Calculated properties

GaH<sub>2</sub>TcTh (Cmcm) by r2SCAN → formation energy -0.5 eV/atom